Relaxed structures from a DFT study of interstitial O near the interface of HfO2 on Si(001)

They can include metastable forms and reference structures, such as a clean host or a free molecule. Learned potentials proposed many of the starting structures, and made any amorphous part.

A periodic cell (H8Hf78O181Si208), relaxed in HSE06:
475
Lattice="10.8885 10.8885 0 -10.8885 10.8885 0 -0.3885 -0.5417 31.6355" pbc="T T T"
O 1.327 9.352 0.195
O 1.323 20.239 0.196
O 1.141 4.135 0.303
O 1.192 15.039 0.293
Si -3.255 8.401 0.388
Si 7.642 8.445 0.402
Si 0.16 10.485 0.402
Si -5.546 10.704 0.425
Si 0.162 21.377 0.398
Si 2.359 3.075 0.548
Si 5.372 10.756 0.455
Si 2.408 13.969 0.541
Si -0.013 16.086 0.635
Si -0.05 5.199 0.658
Si 2.39 8.231 0.725
Si -3.306 13.769 0.729
Si 5.835 15.864 0.727
Si 2.382 19.105 0.706
Si 7.441 14.078 0.771
Si -5.334 16.146 0.792
H -4.286 14.973 1.196
Si 1.219 1.315 1.689
Si -1.569 9.488 1.7
Si 9.333 9.506 1.708
Si 1.231 12.212 1.675
Si -1.599 4.044 1.949
Si -4.198 6.805 1.894
Si 6.683 6.906 1.937
Si -6.971 9.498 1.883
Si 3.922 9.537 1.889
Si -4.403 12.145 1.94
Si 6.532 12.247 1.885
Si -1.574 14.904 1.886
Si 3.973 14.998 1.928
Si 3.875 4.107 1.977
Si 1.115 6.755 1.979
Si 1.127 17.634 1.975
Si 8.012 10.885 3.134
Si -0.165 13.495 3.147
Si -0.172 2.614 3.158
Si -5.615 8.123 3.234
Si -0.277 8.165 3.215
Si -2.878 10.833 3.168
Si -8.349 10.905 3.179
Si 2.536 10.924 3.188
Si -0.271 19.045 3.204
Si -2.855 5.486 3.309
Si 2.535 5.467 3.322
Si 5.256 8.185 3.28
Si -5.691 13.57 3.3
Si 5.207 13.566 3.304
Si -2.872 16.341 3.253
Si 2.579 16.33 3.274
Si 1.146 9.534 4.523
Si -1.539 12.199 4.548
Si 1.183 14.907 4.53
Si 1.146 20.414 4.522
Si 1.163 4.017 4.559
Si 3.897 6.824 4.642
Si -4.237 9.492 4.557
Si 6.663 9.548 4.559
Si -7.035 12.212 4.633
Si 3.861 12.22 4.639
Si 9.351 12.204 4.557
Si -4.275 14.963 4.576
Si 6.617 14.966 4.587
Si -1.534 17.682 4.626
Si 3.901 17.696 4.626
Si -1.52 6.813 4.667
Si -0.152 5.406 5.946
Si 2.501 8.184 5.934
Si 7.975 8.163 5.942
Si -5.61 10.851 5.92
Si -0.197 10.858 5.933
Si 5.278 10.868 5.938
Si 10.692 10.853 5.93
Si -2.896 13.583 5.905
Si 7.993 13.587 5.915
Si -0.15 16.29 5.915
Si 2.507 19.061 5.92
Si 2.509 2.698 5.967
Si 5.257 5.426 5.958
Si -2.914 8.161 5.973
Si 2.509 13.592 5.963
Si 5.256 16.311 5.962
Si 1.15 1.33 7.296
Si -1.536 4.055 7.278
Si 3.891 4.059 7.313
Si -4.271 6.791 7.305
Si 1.19 6.78 7.311
Si 6.622 6.8 7.292
Si -6.991 9.504 7.271
Si -1.547 9.51 7.32
Si 3.9 9.51 7.279
Si 9.343 9.5 7.309
Si -4.26 12.223 7.283
Si 1.152 12.224 7.294
Si 6.631 12.233 7.297
Si -1.532 14.944 7.261
Si 3.888 14.949 7.316
Si 1.186 17.664 7.294
Si -2.89 5.427 8.624
Si -5.648 8.14 8.645
Si 5.243 8.14 8.644
Si -8.348 10.865 8.621
Si 2.539 10.871 8.624
Si -0.192 13.594 8.646
Si -2.885 16.319 8.61
Si -0.19 2.702 8.65
Si 2.547 5.424 8.686
Si -0.189 8.134 8.665
Si -2.911 10.87 8.674
Si 7.979 10.863 8.67
Si -5.622 13.578 8.655
Si 5.263 13.583 8.663
Si 2.54 16.313 8.682
Si -0.188 19.018 8.658
Si -1.539 1.349 10.009
Si 1.17 4.046 10.027
Si -4.245 4.084 9.978
Si -6.97 6.78 10.032
Si -1.546 6.759 10.019
Si 3.924 6.779 10.034
Si -9.688 9.5 9.982
Si -4.299 9.496 10.013
Si 1.202 9.505 9.985
Si 6.592 9.494 10.013
Si -7.011 12.212 10
Si -1.539 12.244 10.01
Si 3.877 12.214 10.005
Si 1.166 14.936 10.026
Si -4.24 14.973 9.967
Si -1.544 17.646 10.014
Si -0.143 -0.01 11.331
Si -2.884 2.749 11.34
Si 7.936 8.09 11.35
Si -0.144 10.882 11.331
Si -2.883 13.643 11.339
Si 2.532 2.676 11.384
Si -5.599 5.4 11.373
Si -0.177 5.411 11.397
Si 5.295 5.397 11.37
Si -2.955 8.093 11.351
Si -8.34 8.152 11.361
Si 2.551 8.153 11.36
Si -5.672 10.856 11.373
Si 5.217 10.854 11.373
Si 2.529 13.566 11.385
Si -0.179 16.3 11.398
Si -1.544 9.492 12.576
Si 9.345 9.49 12.576
Si -4.316 12.317 12.612
Si 6.573 12.313 12.616
Si 3.928 4.028 12.707
Si 1.233 6.767 12.712
Si 3.925 14.917 12.71
Si 1.232 17.655 12.714
Si 1.183 1.322 12.779
Si -1.534 4.058 12.78
Si -4.274 6.732 12.793
Si 6.618 6.73 12.792
Si -7.016 9.487 12.777
Si 3.874 9.486 12.778
Si 1.182 12.212 12.781
Si -1.534 14.949 12.783
Si -2.911 10.933 13.795
Si 7.979 10.929 13.798
Si -0.207 8.145 13.942
Si -0.207 19.034 13.944
Si 2.636 5.407 14.077
Si -5.678 8.086 14.127
Si 5.212 8.083 14.127
Si -5.625 13.583 14.115
Si 5.261 13.582 14.115
Si 2.635 16.296 14.081
Si -0.137 2.724 14.153
Si -2.9 5.372 14.189
Si -8.356 10.858 14.178
Si 2.533 10.857 14.178
Si -0.138 13.614 14.155
Si -2.9 16.261 14.194
Si -4.22 9.595 15.136
Si 6.67 9.591 15.139
Si -1.653 1.318 15.285
Si -1.655 12.207 15.285
Si -1.429 6.767 15.393
Si -9.778 9.417 15.41
Si 1.111 9.415 15.407
Si -1.427 17.657 15.396
Si 1.298 4.09 15.494
Si -6.932 12.192 15.535
Si 3.956 12.189 15.539
Si 1.298 14.978 15.499
Si -4.304 4.025 15.578
Si -6.973 6.717 15.611
Si 3.916 6.714 15.611
Si -4.304 14.914 15.582
Si -2.785 8.348 16.417
Si 8.107 8.348 16.423
Si -0.569 10.596 16.543
Si 10.32 10.598 16.549
Si 1.979 7.611 16.629
Si 1.979 18.501 16.63
Si 0.326 5.861 16.699
Si -5.347 10.877 16.731
Si 5.543 10.873 16.733
Si 0.327 16.75 16.701
Si -3.218 13.181 16.758
Si 7.67 13.181 16.755
Si 2.902 2.958 16.863
Si 2.905 13.847 16.867
Si 5.131 5.197 17.089
Si 5.135 16.088 17.084
O -1.717 9.486 17.181
O 9.171 9.488 17.186
O -3.915 7.661 17.316
O 6.98 7.657 17.322
O -4.264 12.002 17.292
O 6.625 12.001 17.291
O 4.018 4.013 17.529
O 4.023 14.903 17.529
H -2.524 2.835 17.947
O -5.895 9.905 17.946
H -2.522 13.722 17.949
O -0.294 0.41 18.012
H 2.187 8.041 18.029
O 4.997 9.902 17.951
O -0.29 11.294 18.005
H 2.184 18.931 18.03
O 2.328 2.296 18.235
O -0.029 5.409 18.205
O -0.029 16.299 18.207
O 2.346 13.194 18.251
O -5.164 5.75 18.506
O 5.719 5.751 18.511
Hf -4.91 7.994 19.03
Hf 5.981 7.991 19.033
Hf -1.648 10.216 19.297
Hf 9.235 10.225 19.302
O -3.157 8.963 19.401
O 7.729 8.969 19.407
Hf 1.009 12.276 19.448
Hf 1.009 1.395 19.453
O -9.205 10.298 19.537
O 1.687 10.289 19.53
O -6.976 7.893 19.567
O 3.917 7.887 19.577
Hf -7.2 10.002 19.704
Hf 3.689 9.996 19.705
O -0.303 2.834 19.781
O -2.302 6.133 19.849
O -0.302 13.716 19.775
O -2.789 11.768 19.876
O 8.091 11.774 19.884
O -6.536 11.948 19.94
O 4.342 11.945 19.946
O -2.297 17.024 19.856
Hf -0.766 4.849 19.96
O -4.895 13.897 20.04
O 5.981 13.894 20.044
Hf -0.761 15.735 19.963
Hf 3.953 14.052 20.227
O -0.768 8.736 20.304
Hf -6.915 14.05 20.251
O -0.771 19.635 20.307
Hf -4.05 4.943 20.45
O 2.512 4.557 20.5
O 2.496 15.447 20.488
Hf -4.041 15.83 20.457
O -2.371 3.766 20.649
O -5.386 9.713 20.604
O 5.502 9.72 20.615
O -4.362 7.105 20.723
O 6.529 7.109 20.729
O -2.363 14.654 20.657
O -0.391 0.377 20.768
O -0.383 11.256 20.759
Hf -4.622 11.754 20.776
Hf 6.257 11.771 20.783
O 4.838 5.046 21.074
Hf 3.36 6.608 21.147
O -8.775 12.871 21.054
O 2.104 12.863 21.052
O 4.826 15.942 21.055
Hf 3.35 17.507 21.136
Hf -2.503 7.836 21.161
Hf -2.5 18.731 21.163
Hf -1.669 2.001 21.377
Hf -1.659 12.881 21.373
O 0.358 5.275 21.535
Hf -10.02 9.583 21.471
Hf 0.868 9.57 21.47
O 0.357 16.167 21.538
O 1.539 7.639 21.58
O -7.929 10.072 21.626
O 2.955 10.067 21.625
O 1.532 18.538 21.574
O -3.264 9.891 21.878
O 7.625 9.897 21.892
O -3.56 12.803 22.18
O 7.325 12.813 22.193
O 4.052 13.77 22.248
Hf 1.666 3.811 22.284
O -6.454 7.672 22.321
O 4.437 7.67 22.328
O -6.8 13.747 22.267
Hf 1.672 14.703 22.283
O -1.733 6.353 22.415
O -1.731 17.255 22.418
O -3.976 4.934 22.496
O -0.205 13.71 22.548
O -3.964 15.833 22.499
O -0.214 2.82 22.551
O -5.635 11.33 22.642
O 5.25 11.352 22.645
Hf 3.201 11.747 22.739
O -0.675 8.734 22.849
Hf -5.18 9.113 22.768
Hf 5.71 9.112 22.763
Hf -7.685 11.746 22.754
O 3.064 5.422 22.945
O 3.052 16.334 22.928
O -0.682 19.639 22.854
Hf 0.178 6.765 22.998
Hf 0.176 17.665 22.997
O -3.455 7.961 23.228
O 7.432 7.967 23.239
O -9.785 10.66 23.246
Hf -5.839 15.406 23.249
Hf 5.026 15.425 23.224
O 1.104 10.645 23.254
O -1.609 11.634 23.344
O 9.25 11.649 23.395
O 2.047 2.266 23.668
Hf -2.251 9.758 23.697
Hf 8.633 9.757 23.714
O 2.05 13.143 23.669
Hf -3.033 6.008 24.014
Hf -3.03 16.907 24.017
Hf 0.224 1.48 24.083
O 0.884 5.039 24.057
Hf -4.107 12.376 24.088
Hf 0.225 12.368 24.081
Hf 6.778 12.376 24.103
O 0.886 15.944 24.054
O 1.653 18.629 24.342
O 1.656 7.715 24.353
O -4.172 10.356 24.431
O 6.683 10.354 24.432
O 5.971 14.131 24.413
O -4.819 14.162 24.43
O -5.136 6 24.508
O 5.755 5.996 24.514
O -7.573 10.641 24.501
O 3.328 10.616 24.485
O -0.935 6.641 24.834
O -5.902 8.61 24.76
O 4.999 8.572 24.767
O -0.933 17.556 24.837
Hf 2.636 16.9 24.945
Hf 2.636 5.969 24.956
O 3.71 4.232 25.117
O 3.68 15.147 25.079
O -2.328 4.416 25.218
O -2.3 15.325 25.198
Hf -9.207 9.583 25.274
Hf 1.676 9.574 25.252
O 0.259 2.855 25.54
O 0.275 13.753 25.534
O -5.76 12.236 25.555
O 5.135 12.214 25.597
O -1.982 9.606 25.682
O 8.871 9.612 25.706
O -2.83 12.416 25.694
Hf -0.357 4.796 25.767
O -3.212 7.049 25.828
O -10.148 11.291 25.786
O 0.754 11.292 25.783
O 7.993 12.4 25.766
Hf -0.341 15.7 25.762
Hf -6.101 10.295 25.928
Hf 4.81 10.258 25.891
O -3.218 17.925 25.853
Hf 5.694 7.232 26.117
Hf -5.188 7.269 26.09
Hf 4.402 13.891 26.383
O -7.201 6.837 26.485
O 3.671 6.82 26.499
Hf -6.485 13.862 26.453
O 1.437 16.571 26.54
O 1.43 5.64 26.551
Hf -1.45 7.767 26.557
Hf -1.457 18.664 26.57
O 0.371 8.713 26.727
O 0.368 19.604 26.737
O -7.822 9.491 26.784
O 3.073 9.484 26.777
Hf -3.074 14.186 26.796
Hf -3.067 3.284 26.857
O -4.928 4.172 26.904
O -4.934 15.089 26.914
O -4.623 9.192 27.028
O 6.232 9.163 27.062
O 2.514 2.7 27.345
Hf -2.854 10.753 27.26
Hf 8.054 10.751 27.327
Hf 0.499 12.717 27.347
O 2.536 13.589 27.333
O -1.098 14.272 27.34
Hf 0.505 1.826 27.36
O -1.089 3.387 27.358
O -0.971 5.988 27.506
O -0.966 16.88 27.501
O -1.047 11.381 27.847
O -1.033 0.494 27.866
O -6.358 11.21 27.934
O 4.523 11.193 27.94
O -3.802 12.571 27.889
O 7.143 12.583 28.037
O -4.741 6.73 28.105
Hf 2.343 6.652 28.12
O 6.116 6.706 28.146
Hf 2.365 17.573 28.117
O -1.96 8.893 28.194
O 8.939 8.905 28.215
O -9.423 11.116 28.549
O 1.449 11.106 28.545
O -3.044 4.323 28.74
O 3.688 5.293 28.72
Hf -0.061 9.723 28.679
O -6.153 13.843 28.74
O -3.035 15.217 28.71
O 3.702 16.181 28.681
Hf -0.013 20.604 28.688
Hf 3.129 9.928 28.777
Hf -7.694 9.985 28.815
O 4.755 13.832 28.769
Hf -5.017 4.888 28.88
Hf -5.001 15.733 28.902
Hf -0.782 4.625 29.021
O -9.203 8.473 29.001
O 1.66 8.456 28.988
Hf -0.782 15.511 29.001
O 0.547 2.977 29.092
Hf -4.493 8.493 29.147
O -3.896 10.442 29.145
O 0.553 13.872 29.07
Hf 2.527 14.517 29.144
Hf 2.523 3.617 29.161
O 1.215 5.36 29.192
O -6.467 8.462 29.227
Hf 6.365 8.476 29.172
O 6.957 10.432 29.181
O 1.229 16.258 29.166
O 4.399 8.476 29.288
Hf 5.66 12.047 29.268
Hf -5.096 12.108 29.34
O -3.396 7.389 30.502
O 7.473 7.385 30.529
O -0.658 10.234 30.518
O 10.239 10.243 30.516
O -6.445 10.855 30.65
O 4.475 10.915 30.682
O 2.774 13.342 30.747
O -5.499 4.849 30.804
O -4.029 13.043 30.816
O -8.121 13.353 30.779
O -1.12 5.124 30.916
H 7.279 13.187 30.935
O -5.538 15.724 30.858
O -1.097 16.009 30.899
H 2.659 7.004 31.214
H 2.644 17.889 31.187
O -4.792 9.041 31.614
O 6.105 9.074 31.63

A periodic cell (H8Hf78O181Si208, charge -1, net moment 1 μB), relaxed in HSE06:
475
Lattice="10.8885 10.8885 0 -10.8885 10.8885 0 -0.3885 -0.5417 31.6355" pbc="T T T"
O 1.335 9.347 0.203
O 1.32 20.213 0.214
O 1.216 4.139 0.318
O 0.861 14.75 0.295
Si -0.724 15.168 0.272
Si -3.276 8.363 0.375
Si 7.649 8.411 0.413
Si 0.147 10.458 0.418
Si -5.521 10.714 0.423
Si 0.175 21.366 0.42
Si 5.368 10.73 0.456
Si 2.249 13.922 0.549
Si 2.444 3.075 0.553
Si -3.191 14.006 0.647
Si -0.002 5.175 0.666
Si 2.4 8.222 0.719
Si -4.884 15.791 0.703
Si 5.785 15.843 0.739
Si 2.365 19.07 0.74
Si 7.421 14.072 0.778
Si 1.258 1.315 1.685
Si -1.576 9.447 1.694
Si 9.333 9.498 1.718
Si 1.199 12.158 1.742
Si -4.252 12.236 1.778
Si -1.584 4.025 1.933
Si 4.068 4.101 1.885
Si -4.217 6.78 1.897
Si 6.705 6.797 1.893
Si -6.96 9.497 1.881
Si 3.929 9.512 1.903
Si 6.524 12.23 1.885
Si 3.878 14.98 1.896
Si 1.16 6.73 1.983
Si 1.131 17.606 2.036
Si -1.682 14.942 2.308
Si -0.15 2.6 3.147
Si -2.863 10.859 3.113
Si 8.016 10.877 3.139
Si 2.64 5.417 3.247
Si -5.607 8.126 3.238
Si -0.258 8.133 3.204
Si 5.289 8.121 3.232
Si -8.32 10.907 3.187
Si 2.539 10.886 3.218
Si -5.588 13.545 3.241
Si -0.264 19.045 3.221
Si -2.847 5.468 3.294
Si -0.129 13.495 3.253
Si 5.163 13.558 3.272
Si 2.576 16.316 3.309
Si -2.889 16.495 3.451
Si 1.221 4.012 4.511
Si -4.209 9.51 4.528
Si 1.146 9.501 4.54
Si 6.668 9.514 4.539
Si 1.167 20.419 4.525
Si 3.92 6.797 4.626
Si -6.963 12.22 4.598
Si -1.527 12.169 4.573
Si 3.863 12.208 4.65
Si 9.365 12.198 4.552
Si 1.222 14.895 4.599
Si -4.267 14.968 4.611
Si 6.604 14.95 4.558
Si 3.916 17.695 4.634
Si -1.507 6.792 4.657
Si -1.491 17.771 4.747
Si 2.552 2.692 5.936
Si -0.115 5.387 5.915
Si 2.519 8.152 5.926
Si -5.585 10.845 5.914
Si 5.291 10.847 5.924
Si 10.707 10.857 5.936
Si -2.88 13.576 5.917
Si 7.994 13.581 5.896
Si 2.518 19.058 5.926
Si 5.257 5.414 5.982
Si -2.897 8.162 5.95
Si 7.983 8.219 6.008
Si -0.191 10.831 5.953
Si 2.544 13.582 6.008
Si -0.125 16.295 5.956
Si 5.273 16.303 5.962
Si 1.181 1.337 7.279
Si -1.518 4.049 7.252
Si 3.891 4.054 7.327
Si -4.25 6.791 7.292
Si 1.202 6.761 7.307
Si 6.631 6.799 7.303
Si -6.971 9.503 7.267
Si -1.538 9.488 7.332
Si 3.909 9.495 7.271
Si -4.245 12.218 7.289
Si 1.162 12.208 7.306
Si 6.643 12.221 7.288
Si -1.519 14.938 7.277
Si 3.92 14.946 7.34
Si 1.21 17.667 7.321
Si 9.358 9.54 7.353
Si -0.173 2.702 8.637
Si -2.866 5.424 8.61
Si -5.632 8.134 8.641
Si -8.333 10.865 8.614
Si 2.553 10.855 8.626
Si -2.875 16.316 8.618
Si 2.549 5.414 8.697
Si -0.176 8.115 8.668
Si 5.251 8.136 8.651
Si -2.901 10.86 8.678
Si 7.989 10.887 8.697
Si -5.613 13.571 8.658
Si -0.178 13.586 8.655
Si 5.29 13.573 8.671
Si 2.563 16.312 8.698
Si -0.175 19.024 8.671
Si -1.52 1.367 10.02
Si 1.171 4.042 10.034
Si -4.219 4.083 9.976
Si -1.534 6.748 10.023
Si -6.949 6.781 10.04
Si 3.929 6.776 10.038
Si -9.672 9.506 9.986
Si -4.29 9.489 10.016
Si 1.212 9.493 9.986
Si 6.599 9.496 10.018
Si -7.002 12.208 10.002
Si -1.53 12.237 10.014
Si 3.89 12.207 10.004
Si 1.181 14.932 10.032
Si -4.233 14.969 9.97
Si -1.534 17.645 10.019
Si -0.131 -0.007 11.333
Si -0.134 10.874 11.332
Si -2.876 13.638 11.34
Si 2.538 2.67 11.386
Si -2.865 2.759 11.352
Si -5.58 5.396 11.373
Si -0.171 5.405 11.408
Si 5.301 5.393 11.373
Si -2.945 8.085 11.352
Si 2.558 8.148 11.367
Si 7.944 8.09 11.352
Si -8.326 8.154 11.363
Si -5.665 10.85 11.375
Si 5.225 10.852 11.38
Si 2.542 13.56 11.386
Si -0.169 16.298 11.399
Si -1.537 9.487 12.577
Si 9.353 9.491 12.575
Si -4.31 12.313 12.614
Si 6.583 12.316 12.615
Si 3.932 4.025 12.709
Si 1.239 6.765 12.719
Si 3.937 14.915 12.708
Si 1.241 17.656 12.713
Si 1.192 1.321 12.786
Si -1.525 4.062 12.798
Si -4.263 6.728 12.798
Si 6.623 6.728 12.792
Si -7.008 9.486 12.783
Si 3.879 9.484 12.782
Si 1.191 12.207 12.78
Si -1.528 14.946 12.782
Si -2.906 10.928 13.794
Si 7.985 10.929 13.796
Si -0.202 8.144 13.947
Si -0.2 19.034 13.943
Si 2.641 5.403 14.081
Si -5.671 8.082 14.13
Si 5.218 8.081 14.128
Si -5.622 13.58 14.116
Si 5.27 13.582 14.117
Si 2.642 16.294 14.077
Si -0.129 2.722 14.162
Si -2.895 5.373 14.202
Si -8.35 10.855 14.184
Si 2.538 10.856 14.181
Si -0.132 13.61 14.152
Si -2.895 16.259 14.192
Si -4.216 9.594 15.138
Si 6.673 9.592 15.136
Si -1.65 1.316 15.286
Si -1.651 12.205 15.282
Si -1.425 6.77 15.4
Si -9.774 9.415 15.413
Si 1.113 9.417 15.413
Si -1.425 17.657 15.393
Si 1.302 4.091 15.502
Si -6.93 12.192 15.542
Si 3.96 12.192 15.539
Si 1.301 14.979 15.494
Si -4.301 4.024 15.586
Si -6.97 6.714 15.612
Si 3.92 6.715 15.611
Si -4.301 14.913 15.581
Si -2.784 8.347 16.422
Si 8.106 8.346 16.419
Si -0.571 10.596 16.547
Si 10.32 10.594 16.547
Si 1.983 7.612 16.63
Si 1.981 18.497 16.63
Si 0.33 5.864 16.703
Si -5.343 10.876 16.734
Si 5.545 10.875 16.731
Si 0.327 16.749 16.699
Si -3.214 13.18 16.755
Si 7.674 13.179 16.758
Si 2.905 2.96 16.869
Si 2.903 13.848 16.864
Si 5.134 5.198 17.087
Si 5.132 16.086 17.088
O -1.719 9.488 17.186
O 9.171 9.485 17.186
O -3.915 7.657 17.317
O 6.977 7.657 17.318
O -4.259 12.001 17.293
O 6.629 11.998 17.294
O 4.023 4.013 17.536
O 4.019 14.902 17.536
H -2.519 2.831 17.95
O -5.893 9.905 17.95
O 4.994 9.903 17.946
H -2.517 13.721 17.947
O -0.301 0.412 18.009
H 2.19 8.04 18.03
O -0.303 11.302 18.009
H 2.185 18.925 18.031
O 2.333 2.309 18.249
O -0.029 5.417 18.21
O 2.33 13.195 18.243
O -0.036 16.3 18.204
O -5.171 5.754 18.51
O 5.72 5.754 18.509
Hf -4.916 7.999 19.027
Hf 5.971 7.997 19.024
Hf -1.664 10.228 19.3
Hf 9.223 10.23 19.298
Hf 0.995 1.4 19.448
O -3.169 8.972 19.398
O 7.716 8.976 19.399
Hf 0.996 12.286 19.447
O -9.213 10.302 19.533
O 1.676 10.3 19.529
O -6.981 7.9 19.57
O 3.908 7.896 19.567
Hf -7.208 10.008 19.706
Hf 3.68 10.006 19.7
O -0.318 2.838 19.771
O -2.311 6.14 19.848
O -0.316 13.725 19.773
O -2.312 17.029 19.848
O -2.806 11.78 19.878
O 8.081 11.781 19.879
O -6.554 11.956 19.934
O 4.333 11.955 19.934
Hf -0.774 4.856 19.96
O -4.915 13.9 20.047
O 5.972 13.903 20.043
Hf -0.776 15.741 19.958
Hf -6.943 14.06 20.23
Hf 3.946 14.062 20.227
O -0.78 8.748 20.303
O -0.784 19.64 20.303
O 2.488 4.565 20.486
Hf -4.057 4.952 20.452
O 2.488 15.456 20.486
Hf -4.057 15.839 20.452
O -2.381 3.773 20.649
O -5.395 9.73 20.612
O 5.49 9.729 20.61
O -4.371 7.115 20.724
O 6.516 7.116 20.722
O -2.38 14.66 20.653
O -0.404 0.381 20.761
O -0.398 11.267 20.76
Hf -4.641 11.779 20.777
Hf 6.246 11.779 20.777
O 2.094 12.873 21.048
O 4.817 5.058 21.056
Hf 3.342 6.62 21.136
O -8.798 12.871 21.051
O 4.817 15.951 21.056
Hf 3.342 17.516 21.139
Hf -2.512 7.848 21.164
Hf -2.515 18.738 21.159
Hf -1.68 2.007 21.372
Hf -1.675 12.891 21.375
O 0.346 5.282 21.535
Hf -10.032 9.589 21.467
Hf 0.857 9.581 21.467
O 0.344 16.174 21.532
O 1.524 7.649 21.571
O -7.941 10.076 21.625
O 2.948 10.074 21.619
O 1.521 18.544 21.571
O -3.26 9.889 21.875
O 7.615 9.904 21.881
O -3.569 12.808 22.188
O 7.313 12.82 22.187
O -6.849 13.773 22.249
O 4.045 13.777 22.246
Hf 1.66 3.819 22.282
O -6.462 7.679 22.324
O 4.424 7.678 22.318
Hf 1.661 14.712 22.28
O -1.744 6.363 22.415
O -1.747 17.259 22.41
O -0.225 2.828 22.543
O -3.985 4.945 22.496
O -0.218 13.718 22.544
O -3.986 15.838 22.494
O -5.655 11.354 22.641
O 5.236 11.36 22.637
Hf -7.706 11.753 22.75
Hf 3.188 11.754 22.738
O -0.685 8.745 22.849
Hf -5.185 9.123 22.764
Hf 5.695 9.122 22.756
O -0.693 19.645 22.849
O 3.038 5.446 22.931
O 3.039 16.34 22.929
Hf 0.165 6.774 22.997
Hf 0.162 17.67 22.992
O -3.467 7.966 23.23
O 7.417 7.975 23.228
O -9.801 10.672 23.236
O 1.096 10.661 23.242
Hf -5.87 15.425 23.232
Hf 5.016 15.434 23.227
O -1.627 11.646 23.365
O 9.235 11.658 23.385
O 2.032 2.272 23.671
Hf -2.261 9.763 23.706
Hf 8.618 9.766 23.706
O 2.041 13.156 23.664
Hf -3.043 6.018 24.018
O 0.87 15.95 24.05
Hf -3.048 16.911 24.012
Hf 0.206 1.49 24.079
O 0.868 5.05 24.056
Hf -4.126 12.371 24.096
Hf 0.216 12.377 24.078
Hf 6.767 12.386 24.098
O 1.642 7.733 24.342
O 1.635 18.632 24.341
O -4.192 10.349 24.403
O 6.673 10.364 24.418
O -4.904 14.135 24.394
O 5.966 14.141 24.41
O -5.142 6.004 24.512
O 5.739 6.002 24.511
O -7.595 10.648 24.501
O 3.313 10.633 24.484
O -0.949 6.655 24.835
O -5.915 8.607 24.76
O 4.98 8.591 24.758
O -0.953 17.558 24.826
Hf 2.618 5.992 24.951
Hf 2.619 16.902 24.952
O 3.674 4.252 25.09
O 3.671 15.152 25.079
O -2.342 4.428 25.221
O -2.327 15.323 25.193
Hf -9.237 9.585 25.277
Hf 1.666 9.583 25.26
O 0.236 2.865 25.533
O 0.265 13.76 25.528
O -5.758 12.217 25.594
O 5.124 12.225 25.594
O -2.014 9.616 25.695
O 8.858 9.628 25.694
O -2.884 12.401 25.73
Hf -0.372 4.808 25.769
O -3.224 7.059 25.833
O -10.172 11.3 25.779
O 0.738 11.297 25.776
O 7.981 12.411 25.76
Hf -0.361 15.709 25.757
O -3.234 17.943 25.831
Hf -6.136 10.277 25.929
Hf 4.792 10.273 25.895
Hf -5.198 7.269 26.1
Hf 5.682 7.255 26.108
Hf -6.511 13.874 26.412
Hf 4.387 13.897 26.389
O 1.415 5.662 26.545
O -7.211 6.837 26.482
O 3.661 6.832 26.493
O 1.425 16.575 26.545
Hf -1.463 7.779 26.568
Hf -1.475 18.677 26.558
O 0.361 8.719 26.721
O 0.34 19.619 26.726
O -7.858 9.482 26.785
O 3.063 9.497 26.778
Hf -3.09 14.19 26.817
Hf -3.082 3.292 26.86
O -4.946 4.174 26.916
O -4.954 15.073 26.868
O -4.664 9.19 27.046
O 6.23 9.194 27.048
O 2.487 2.704 27.326
Hf -2.859 10.753 27.299
Hf 8.022 10.758 27.315
Hf 0.493 12.726 27.345
O 2.532 13.592 27.332
O -1.104 14.286 27.328
Hf 0.483 1.83 27.356
O -1.103 3.394 27.357
O -0.987 5.996 27.508
O -0.984 16.903 27.48
O -1.064 0.501 27.867
O -6.421 11.193 27.937
O 4.512 11.205 27.945
O -1.051 11.392 27.851
O -3.786 12.58 27.973
O 7.117 12.588 28.026
O -4.754 6.727 28.112
Hf 2.335 6.658 28.122
O 6.113 6.735 28.124
Hf 2.372 17.587 28.131
O -1.961 8.915 28.201
O 8.906 8.908 28.206
O -9.455 11.112 28.542
O 1.449 11.118 28.543
O -3.054 4.322 28.745
O 3.676 5.292 28.708
Hf -0.059 9.737 28.69
O -6.179 13.833 28.693
O -3.062 15.24 28.653
O 3.698 16.183 28.682
Hf -0.06 20.613 28.698
Hf 3.132 9.932 28.792
Hf -7.755 9.958 28.84
O 4.739 13.833 28.799
Hf -5.028 4.885 28.898
Hf -5.03 15.755 28.868
Hf -0.79 4.626 29.025
O -9.256 8.475 29.004
O 1.657 8.463 28.985
O 0.547 13.892 29.046
Hf -0.791 15.529 28.977
O 0.533 2.977 29.089
Hf 2.512 14.529 29.149
Hf 2.511 3.611 29.15
O 1.204 5.361 29.177
O -6.552 8.393 29.183
Hf -4.564 8.476 29.179
Hf 6.378 8.479 29.187
O -3.951 10.431 29.162
O 6.95 10.442 29.184
O 1.22 16.276 29.171
O 4.401 8.48 29.273
Hf 5.652 12.049 29.281
Hf -5.193 12.07 29.279
O -3.424 7.351 30.483
O 7.51 7.408 30.52
O -0.644 10.217 30.526
O 10.243 10.234 30.535
O -6.478 10.797 30.62
O 4.461 10.903 30.683
O -8.114 13.317 30.736
O -5.513 4.848 30.817
O 2.677 13.393 30.778
O -5.42 15.729 30.796
O -1.089 5.094 30.926
H -4.463 13.07 30.869
H 7.235 13.183 30.934
O -1.213 15.852 30.871
H 2.666 7.017 31.194
H 2.631 17.862 31.216
O -2.174 13.456 31.316
O -4.828 8.989 31.565
O 6.093 9.041 31.622
